DFT results

Within HSE06, with the vacuum from r2SCAN+rVV10, the Nb2MoO6(SO4)2 (0001) surface (R-3, no. 148) is found to have an ionisation potential at the HSE06 level of 10.67 eV and a hybrid-functional (HSE06) electron affinity at the most stable facet of 7.90 eV. Within r2SCAN with the RPA's correction, a neutral nitrogen monovacancy (V_N) in Ba3BN3 (P4/mmm, no. 123) is found to have a formation energy of a neutral N vacancy including the random phase approximation correction of 1.74 eV. LiLaTiO4 (P4/nmm) was studied in r2SCAN meta-GGA, where its modulus of elasticity in shear equals 60 GPa and its Young's modulus equals 155 GPa. LiRh4In5 (Cmmm, no. 65) was studied in HSE06 hybrid DFT, where its calculated band-gap energy equals 0.00 eV. Within r2SCAN meta-GGA, the LiHg2InS4 (110) surface (I-4, no. 82) is found to have an E_surf of 0.44 J/m^2. Within HSE06 hybrid DFT, MgZr3Sn3O13 (P63, no. 173) is found to have a ΔEf of -2.58 eV per atom. A neutral Al vacancy in MnAlN2 (I-42d) (Al-rich) was studied in r2SCAN meta-GGA, where its ΔEf equals 5.78 eV. GeV2MoO10 (P21, no. 4) was studied in r2SCAN+U, where its modulus of elasticity in shear equals 46 GPa and its Young's modulus equals 109 GPa. The (101) surface of NaTi2Ta2N5 (C2/m) was studied in DFT (PBEsol), where its vacuum work function equals 2.64 eV. the Zr4W3Mo3Re2 (110) surface (C2/m, no. 12) was studied in r2SCAN meta-GGA, where its E_surf equals 2.98 J/m^2. LaPd (Cmcm, no. 63) was studied in r2SCAN meta-GGA, where its net magnetization equals 0.00 μB/atom. Within r2SCAN+rVV10, Si4O5(BO3)2 (P1, no. 1) is found to have a crystallographic density Dx of 2.42 g/cm³, a formation energy with respect to competing phases of 43 meV atom⁻¹ and a cohesive energy (E_coh) of 6.59 eV per atom.